First-principles data

α-cristobalite SiO2(101) surface with 4.9 single silanol groups per nm², O atom (in C6H20HfN3O3Zr; bonded to H, Hf and Zr) of the adsorbed product of the step Hf-O-H* + Zr(NMe2)4 → Hf-O-Zr(NMe2)3* + HNMe2 (earlier: HfCl4 binds at O-H and loses Cl as HCl, then H2O replaces the grafted group's Cl with OH, releasing HCl (three times)), coverage 0.61 per nm² by r²SCAN on r²SCAN+rVV10 geometries (remark: the product may have lower forms) → Bader charge of O (ground state) -1.33 e, Bader charge of O (with the core hole, counting its charge) -0.82 e, adsorbate's gain of Bader electrons with the core hole (which overstates the charge transfer) 0.13
rutile TiO2, (111) film clamped to the lattice of SnO2, space group Cc, the ideal rutile cell's axes a ≤ b, single domain at 0 K and fixed strain by PBEsol (remark: the same calculation in r2SCAN+rVV10 missed its lab check; the cell is polar, so this may be a frozen ferroelectric's response; undoped rutile TiO2 comes out much too soft) → mean static permittivity 89.3, static permittivity normal to the film 113, static permittivity along a 59.3, static permittivity along b 59.3, static permittivity along c 149
Sc-doped wurtzite AlN with Sc on 25% of cation sites, (0001) film at -1% biaxial strain, one quasi-random Al36Sc12N48 cell, lowest unconstrained path found for polarization reversal in 48 formula units by PBEsol (remark: not checked against measurements) → switching barrier 80.0 meV per formula unit
Zr3Te (I-4), r2SCAN structure by PBEsol + Boltzmann transport with a constant relaxation time (remark: the same calculation in r2SCAN missed its lab check on Hall coefficients for a constant mean free path) → ordinary weak-field Hall coefficient at 295 K (negative if electron-like) (field along a) -7.25 ×10⁻¹⁰ m³/C, ordinary weak-field Hall coefficient at 295 K (negative if electron-like) (field along c) 8.73 ×10⁻¹⁰ m³/C, ordinary weak-field Hall coefficient at 295 K (negative if electron-like) (averaged over directions) -1.93 ×10⁻¹⁰ m³/C
Co(NO) on the Co/Si-terminated (110) surface of CoSi2 by rev-vdW-DF2 → net Bader charge on the adsorbate -1.78 e, work function change on adsorption (one adsorbate per 1.21 nm²) 0.30 eV, highest harmonic wavenumber of the adsorbate 704 cm-1
zincblende AlP, F at the P position (F_P) by r2SCAN → unpaired electrons (charge +2) 0.0, unpaired electrons (charge +1) 1, unpaired electrons (charge 0) 0.0, local moment on the F atom (charge +1, in its PAW sphere) 0.02 μB
Al3Zr (I4/mmm), Zr-on-Al antisite defect (Zr_Al), the 4e Al site, D023 structure by r²SCAN + dilute-defect thermodynamics (remark: not checked against measurements) → effective formation energy at low temperature (stoichiometric crystal) 1.64 eV
Cd single atom on freestanding graphene with a V6 hole (one C6 ring removed) edged by 6 substitutional N atoms, where it lands by r²SCAN+rVV10 → Bader charge of Cd 1.27 e, shortest Cd-N distance 2.32 Å